{"compound": "the aqueous cleavage of the Ge-O bond of Ge(OH)3-OGe(OH)3 (a cluster model of GeO2) by HCl", "system": "3 further explicit waters, etchant at 1 mol/L, its parts already together, associative path", "method": "LC-ωPBE-D3(BJ)/SMD//B3LYP-D4", "remark": "this method missed its lab check; the change with temperature is unreliable", "log10 of the reaction rate per bond in 1/s from the Eyring equation at 80 °C with the preassociated etchant complex at 1 M": 7.0}
{"compound": "HF2⁻ attack on a Sc(OH)2(H2O)-OSc(OH)2(H2O) cluster representing Sc2O3 with Sc–O bond rupture in aqueous medium", "system": "with 3 extra explicit water molecules and 1 M etchant, route where the new group first attaches to the metal", "method": "LC-ωPBE-D3(BJ)/SMD//B3LYP-D4", "remark": "this method missed its lab check; the change with temperature is unreliable; the metal has fewer neighbors than in many solids, so may react far more easily than its film; the metal may hold too few waters; ωB97M-V's barriers on metals are below measured ones; forms with a further bridge, which can be much lower, were left out", "per-bond log10 TST rate (rate in s⁻¹) for 1 M etchant at T = 80 °C": 5.1}
{"compound": "Ge–Ge bond oxidation in Ge(OH)3-GeH3 (a germanium cluster model) by H2O2 in aqueous solution", "system": "reactants plus 3 explicit H2O, etchant conc. 1 M, multistep oxidative route", "method": "ωB97M-V/C-PCM//B3LYP-D4", "remark": "this method missed its lab check; the change with temperature is unreliable; ωB97M-V's barriers for Ge and SiGe are far above those from measured etch rates", "per-bond log10 TST rate (rate in s⁻¹) for 1 M etchant at T = 80 °C": -5.4}
{"compound": "oxidation of the Si–Ge bond in the SiGe cluster model Si(GeH3)F2-GeH3 by H2O2 in aqueous solution", "system": "reactants plus 3 explicit H2O, etchant conc. 1 M, multistep oxidative route", "method": "ωB97M-V/C-PCM//B3LYP-D4", "remark": "this method missed its lab check; the change with temperature is unreliable; ωB97M-V's barriers for Ge and SiGe are far above those from measured etch rates", "per-bond log10 TST rate (rate in s⁻¹) for 1 M etchant at T = 80 °C": -1.5}
{"compound": "Ge–Ge bond oxidation in GeH2F-GeH3 (a germanium cluster model) by H2O2 in aqueous solution", "system": "reactants plus 3 explicit H2O, etchant conc. 1 M, multistep oxidative route", "method": "PBE0-D3(BJ)/SMD//B3LYP-D4", "remark": "this method missed its lab check; the change with temperature is unreliable; ωB97M-V's barriers for Ge and SiGe are far above those from measured etch rates", "per-bond log10 TST rate (rate in s⁻¹) for 1 M etchant at T = 80 °C": -5.9}
{"compound": "SiF3-NHSiH3 + H3PO4 reaction in water (Si–N bond breaking, silicon nitride cluster model)", "system": "3 extra explicit H2O, [etchant] = 1 M, associative pathway", "method": "ωB97M-V/C-PCM//B3LYP-D4", "remark": "this method missed its lab check; the change with temperature is unreliable; ωB97M-V's Si-N barriers are far below those from measured etch rates", "per-bond log10 TST rate (rate in s⁻¹) for 1 M etchant at T = 80 °C": 6.1, "per-bond log10 TST rate (rate in s⁻¹) for 1 M etchant at T = 160 °C": 5.5}
{"compound": "H3O⁺-mediated Si–O bond hydrolysis in Si(OH)2F–OSiH3 (SiO2 cluster model) in aqueous solution", "system": "4 extra explicit H2O, [etchant] = 1 M, associative pathway", "method": "LC-ωPBE-D3(BJ)/SMD//B3LYP-D4", "remark": "this method missed its lab check; the change with temperature is unreliable; probably too high, as the hydronium must stay beside the bond", "per-bond log10 TST rate (rate in s⁻¹) for 1 M etchant at T = 80 °C": 0.5, "per-bond log10 TST rate (rate in s⁻¹) for 1 M etchant at T = 160 °C": 0.7}
{"compound": "reaction of aqueous HF with Si(SiH3)2(OH)-H (a cluster model of silicon) that breaks the Si-H bond", "system": "3 extra explicit H2O, [etchant] = 1 M, associative pathway", "method": "LC-ωPBE-D3(BJ)/SMD//B3LYP-D4", "remark": "this method missed its lab check; the change with temperature is unreliable", "per-bond log10 TST rate (rate in s⁻¹) for 1 M etchant at T = 80 °C": 1.3}